According to DFT-PBEsol, monoclinic Lu-Pt-Al compound Lu$_2$Pt$_2$Al (C2/m) has a theoretical bandgap energy of 0.00 eV.
According to hybrid DFT (HSE06), cubic LiLaRhSb (lithium lanthanum rhodium antimonide) (F$\bar{4}$3m) has a theoretical smallest valence-to-conduction band gap at the same k-point of 1.237 eV.
According to DFT (r2SCAN), Ca5Mg (P-62m) has an intrinsic resistivity at 300 K of 34.5 μΩ-cm.
At the DFT (r2SCAN) level, tetragonal Ta-W compound Ta$_2$W (I4/mmm) shows a theoretical bandgap energy of 0.00 eV.
At the MACE-MPA-0 (machine-learned potential) level, L12 NiPt$_3$ shows a ΔE$_f$ of -0.06 eV atom⁻¹.
According to MACE-MPA-0 (machine-learned potential), cubic Nb-Pt-Cu compound NbPtCu$_4$ (F$\bar{4}$3m) (under biaxial strain of -0.8% in the (110) plane) (remark: without LO-TO splitting) has a highest-frequency Γ mode without LO–TO splitting of 330 1/cm.
According to SevenNet-0 (machine-learned potential), tetragonal BaMnAs (barium manganese arsenide) (P4/nmm) (in the BaMnP lattice) has a lowest zone-center optical phonon frequency (negative if imaginary) of 55.05 1/cm.
According to hybrid DFT (HSE06), hexagonal Cs$_2$AgAuTe$_2$ (cesium silver gold telluride) (P$\bar{6}$m2) has an atomic volume of 37.4 Å³/atom.
According to hybrid DFT (HSE06), rhombohedral La-Co-Ga compound La$_2$CoGa (R3m) has a lowest zone-center optical phonon frequency (negative if imaginary) of 95.52 1/cm.
At the DFT (r2SCAN) level, tetragonal HfOTe (P4/nmm) shows a lowest zone-center optical phonon frequency (negative if imaginary) of 70.12 1/cm, an average lattice thermal conductivity at 300 K of 8.258 W/m-K, a lattice contribution to the thermal conductivity normal to the c axis at 300 K of 11.77 W/m-K, a κ$_L$ along the c axis at 300 K of 1.230 W/m-K and a mean κ$_{lat}$ of the monoisotopic crystal at T = 300 K of 8.367 W/m-K.
According to DFT-PBEsol, Sr2RuAlO6 (Fm-3m) (+1.5% biaxial strain in the (001) plane) (remark: not the ground state) has an atomic volume of 11.5 Å³/atom.
At the DFT (r2SCAN) level, trigonal Cd$_5$HgS$_4$Se$_2$ (P$\bar{3}$m1) shows a ρ of 6.811 g/cm3, a mean nearest-neighbour (NN) spacing of 2.758 angstrom, an a-axis lattice constant of 3.920 angstrom, a unit cell dimension c of 19.21 angstrom and a mean distance between the mercury site and the 6 closest atoms of 2.777 angstrom.
According to DFT (r2SCAN), cubic Ir-Rh-Hg-Ga compound IrRhHgGa (F$\bar{4}$3m) has a ρ of 15.27 g/cm3, a mean nearest-neighbour (NN) spacing of 2.713 angstrom, an a-axis lattice constant of 6.266 angstrom and a mean distance between the mercury site and the 8 closest atoms of 2.713 angstrom.
At the DFT-PBEsol level, trigonal LaHfSbO$_6$ (P312) shows an orientationally averaged refractive index in the long-wavelength limit of 2.046 and a signed birefringence (n$_ε$ − n$_ω$) of -0.142.
At the MACE-MPA-0+D3(BJ) (machine-learned potential) level, Ga2Se5 (C2/m) shows a ΔE$_f$ of -0.42 eV atom⁻¹.
According to hybrid DFT (HSE06), MnZn3O4 (P-43m) has a Hill-averaged shear modulus G$_H$ of 39.49 GPa, an E$_{Hill}$ of 108.2 GPa, a Γ-point frequency of the computational cell's topmost phonon branch of 539.2 1/cm, a maximum local spin moment of 4.246 μ_B, an excess enthalpy over a mechanical mixture of F$\bar{4}$3m ZnO and F$\bar{4}$3m MnO of -8.149 meV per atom and a ν (Hill average) of 0.369.
At the DFT-PBEsol level, orthorhombic SrP$_6$ (strontium phosphide) (Fddd) shows a ΔE$_f$ of -0.21 eV atom⁻¹.
According to r²SCAN+D4, monoclinic Na$_2$In$_2$OSe$_3$ (C2) has a ΔE$_f$ of -1.15 eV atom⁻¹.
According to SOGGA, orthorhombic Sn$_2$Ge$_5$C (Cmm2) (under biaxial strain of +0.8% in the (100) plane) has a theoretical bandgap energy of 0.00 eV.
According to AM05, GeTa2C2Sn (I-4m2) has an average DOS within approximately ±0.2 eV of the Fermi level of 0.823 states/eV per atom.
According to r²SCAN+D3(BJ), monoclinic CaClI (C2/m) has an atomic volume of 34.4 Å³/atom.
At the hybrid DFT (HSE06) level, Mg3NiO4 (Pm-3m) (+3% uniaxial strain along [110]) shows a Γ-point frequency of the computational cell's topmost phonon branch of 579.9 1/cm, a maximum local spin moment of 1.688 μ_B, a strain energy of 7.693 meV per atom and a uniaxial normal stress (compression negative) of 8.743 GPa.
According to DFT (r2SCAN), monoclinic Ta$_6$O (tantalum oxide) (C2/m) (at 10 GPa) has a longest center-to-vertex distance in the O coordination polyhedron of 2.228 angstrom and a volume strain ε$_V$ of -3.956 %.
At the DFT-PBEsol level, monoclinic TiSi$_2$O$_6$ (C2) (remark: doubtful: two programs disagree under PBEsol) shows a ν (Hill average) of 0.064.
At the PET-MAD-S 1.6+D3(BJ) (machine-learned potential) level, rhombohedral Al$_5$As$_2$P$_3$ (R3m) (under biaxial strain of -0.75% in the (0001) plane) shows a strain energy of 1.302 meV per atom and an average in-plane stress (tensile positive) of -1.339 GPa.
At the WC level, Pt7Te (Fm-3m) shows an average DOS within approximately ±0.2 eV of the Fermi level of 1.368 states/eV per atom.
At the rVV10 level, trigonal HfZrPtS$_6$ (hafnium zirconium platinum sulfide) (P3m1) (under biaxial strain of +2.25% in the (0001) plane) shows a strain energy of 11.27 meV per atom and an average in-plane stress (tensile positive) of 3.596 GPa.
At the DFT (LDA) level, tetragonal Y-Zn-Al-In compound Y$_6$Zn$_2$AlIn$_3$ (I4mm) shows an average DOS within approximately ±0.4 eV of the Fermi level of 0.639 states/eV per atom.
At the DFT (r2SCAN) level, trigonal Pd-Pt-In compound PdPt$_2$In$_3$ (P$\bar{3}$m1) shows an atomic volume of 17.7 Å³/atom.
At the DFT (r2SCAN) level, rhombohedral Sr-Pt-Al compound SrPt$_2$Al (R$\bar{3}$m) shows an atomic volume of 21.9 Å³/atom.
At the hybrid DFT (HSE06) level, SrPdCuGe2 (I-4m2) (under 12 GPa) (remark: without LO-TO splitting) shows a highest-frequency Γ mode without LO–TO splitting of 254 1/cm.
At the DFT-PBEsol level, BeTe (F-43m) (+1% uniaxial strain along [001]) shows a theoretical smallest valence-to-conduction band gap at the same k-point of 3.563 eV. In experiments on unstrained BeTe (F-43m), the smallest direct gap is 4.2 eV.